Formula  Space group  System  Functional  Remark  Result
short-circuited RuAl(110)/ZrO₂(001)/RuAl(110) capacitor with a ferroelectric Pca2_1 film  -  8 cation planes thick, CsCl-type RuAl strained to fit the film, abrupt single-domain model, polarization counted from cubic fluorite, polarized from bottom to top, with one O moved from the film's outermost layer into the electrode at the top interface, one per 80 Å², neutral cell  r2SCAN+rVV10  this method missed its lab check; includes a change in the film far from the defect; includes a slide or shear of the stack  ΔE for O transfer (film → electrode) 1.96 eV
α-cristobalite SiO₂(101) surface with 4.9 single silanol groups per nm²  -  band of the C-C stretch of CH bonded to two C and Hf (the lower in wavenumber of 2 such; 2 modes per cell) at the reacting site before the step O-Hf(C5H5)2Cl* + H2O → O-Hf(C5H5)2(OH)* + HCl (earlier: HfCp2Cl2 binds at O-H and loses Cl as HCl), A_cell = 1.6 nm²  rev-vdW-DF2  not checked against measurements  out-of-plane IR intensity per cell 1.5 km/mol
gas-phase reaction between Nb(CH₃)₃Cl₂ and OH yielding Nb(CH₂)(CH₃)₂Cl₂ and H₂O by abstraction  -  -  ωB97X-D3(BJ)  a species has a lower, rearranged form  Hirshfeld atomic charge of niobium in product 1 0.76 e
P42/nmc tetragonal Hf₀.₅Zr₀.₅O₂, Tm on 6.25% of cation sites, compensating O vacancies on 1.56% of O sites  -  no applied stress, one SQS realization with cell contents Hf₁₅Zr₁₅Tm₂O₆₃  r2SCAN+rVV10  not checked against measurements  average ion-clamped dielectric constant ε_∞ 4.88
In-Ga-Zn oxide (amorphous, 1:3:6 metal atomic ratio)  -  O atom (neighbours Zn at 1.93 Å (which has 4 O), Zn at 1.96 Å (4 O), Zn at 1.99 Å (4 O), Zn at 2.04 Å (4 O)), pristine structure from quench run 6, 1 eV line broadening, absolute energy scale set by the measured peak of ZnO  r2SCAN with a full core hole  such values missed their lab check; a learned potential made the glass  onset energy of the oxygen K-edge NEXAFS spectrum at the 0.25 Mb level 532.44 eV; absorption-weighted mean photon energy ⟨E⟩ at the O K edge from 528 to 548 eV 538.86 eV; 1st peak energy in O K-XANES (of 3 peaks) 534.4 eV; position of the 2nd of 3 oxygen K-edge absorption peaks 540.4 eV; position of the 3rd of 3 oxygen K-edge X-ray absorption peaks 543.4 eV
Ta4 cluster adsorbed on clean GaN(101̄0)  -  most stable configuration found, no reaction with the surface  r2SCAN+rVV10  this method missed its lab check; the intact adatom is only metastable; rests on an intact structure that is metastable against reacting with the surface; the flat form isn't level  average adatom–adatom binding energy per atom of the cluster, isolated-adatom reference (positive = attractive) 0.37 eV; E_(N−1) + E_1 − E_N (adsorbed clusters and isolated adatom) 1.24 eV
zinc blende gallium arsenide  -  interstitial arsenic (Asᵢ), spin magnetic moments of 1 and 0 μB in charge states 0 and -1, respectively, metastable in charge state 0  HSE06  -  total mass-weighted distortion ΔQ (0/-1) 7.52 amu^½ Å; max. atomic displacement, 0/-1 0.34 Å
the aqueous conversion of [Ce(C2H5O7P2)(OH)(H2O)4] (dodecahedral, singlet, ligand bound by 3 phosphoryl O, protonated at alcohol O and phosphoryl O) to [Ce(C2H5O7P2)(OH)(H2O)4] (dodecahedral, singlet, ligand bound by 1 alcohol O and 2 phosphoryl O, protonated at phosphoryl O ×2)  -  ligand, in any protonation state: 1-hydroxyethane-1,1-diphosphonate  ωB97M-V/SMD//B3LYP-D4 with 12 explicit outer waters and a learned potential's vibrations  not checked against measurements; unsure by about 10 kJ/mol  standard Gibbs free energy change at 25 °C 11.0 kJ/mol
In-Ga-Zn oxide (amorphous, 1:1:2 metal atomic ratio)  -  O atom (neighbours Ga at 1.86 Å (which has 4 O), Zn at 2.00 Å (4 O), Zn at 2.04 Å (5 O), Zn at 2.09 Å (5 O)), pristine structure from quench run 6, 1 eV line broadening, absolute energy scale set by the measured peak of ZnO  LAK with a full core hole on r2SCAN geometries  not checked against measurements; a learned potential made the glass  oxygen K-edge photoabsorption cross section at peak 1 of 2 1.05 Mb; cross section at the 2nd of 2 maxima in the O K-edge NEXAFS 0.98 Mb
diamond cubic silicon  -  zinc–oxygen complex (Zn_Si–Oᵢ), spin magnetic moments of 0 and 1 μB in charge states 0 and -1, respectively, metastable in charge state 0  r2SCAN + one-dimensional multiphonon theory with HSE06 coupling  from an extrapolated curve; such values missed their lab check badly, and real capture can be far faster  direct multiphonon electron capture cross-section at 300 K, charge state 0 1.6e-14 cm²
monoclinic zirconia  P2₁/c  carbon–magnesium complex (C_O–Mg_Zr), charge -1, spin 1/2, on the O site with 3 Zr at a mean 2.09 Å, about C1 symmetry, nucleus: Zr with 6 O at 2.05 to 2.29 Å and 1 C at 2.61 Å, 2.61 Å from the atom with the most spin  r2SCAN on HSE06 geometries  this charge is never the stable one; the isotropic part lacks core polarization; in a test radical the isotropic part was over 25% off the all-electron value  b(⁹¹Zr) (axial hf coupling, A∥ = a + 2b) -8.97 MHz
aqueous cleavage of the Si-O bond of Si(OH)₂-O in the ring Si(OH)₂O(SiH₂O)₄ (a cluster model of SiO₂) by HF₂⁻  -  3 additional explicit water molecules, 1 M etchant, associative mechanism  r2SCAN-D4/SMD//B3LYP-D4  this method missed its lab check  Gibbs free energy of the intermediate (adduct) relative to the separated reactants at 25 °C 12.3 kJ/mol
gaseous Mn(OH)(hfac)⁺  -  quintet, cation of: (hexafluoroacetylacetonato)(hydroxo)manganese  ωB97X-D3(BJ)  -  Hirshfeld charge on Mn 0.84 e; hydroxo ligand Hirshfeld charge q(OH) -0.03 e; hfac ligand Hirshfeld charge 0.19 e; Hirshfeld N_α − N_β for the Mn atom 3.79; spin population (Hirshfeld) of the hydroxido ligand 0.09; Hirshfeld α−β spin population on the hexafluoroacetylacetonato ligand 0.12
amorphous Ga-Zn oxide (Ga:Zn = 2:1)  -  Zn atom (bonded to 5 O; 3.65 Å from the defect) at an O vacancy (charge +2; the missing O was bonded to 2 Ga and 1 Zn; nearest metals Ga at 2.0 Å, Ga at 2.3 Å, Zn at 2.5 Å, Ga at 3.1 Å and Ga at 3.4 Å)  r2SCAN  such values missed their lab check; a learned potential made the glass; includes a lasting rearrangement of the glass; the sign means little, as η is near 1  ⁶⁷Zn quadrupole coupling constant (C_Q) -23.0 MHz; electric field gradient asymmetry parameter 0.93
reaction Ru(CH2CHCHCH2)(PhEt)* → Ru(cyclo[C(CHCH3)CHCHCHCHCH])(CH2CHCHCH2)* + H* on Ru(0001)  -  PhEt: ethylbenzene  harmonic transition-state theory on rev-vdW-DF2  this method missed its lab check on barriers; a bond is so stretched that an adsorbate may be little more than its pieces; the barrier may be far too high, as the path may not begin at the reactant's lowest pose  base-10 logarithm of the forward reaction rate constant in s⁻¹ at 200 °C 7.1; base-10 logarithm of the forward reaction rate constant in s⁻¹ at 300 °C 8.0; base-10 logarithm of the forward reaction rate constant in s⁻¹ at 400 °C 8.7
interstitial Ru in amorphous La₂Hf₂O₇  -  net charge +4, mean of per-cell minimum-energy sites  r2SCAN  this method missed its lab check; a learned potential made the glass  nearest-neighbour distance from Ru 1.83 Å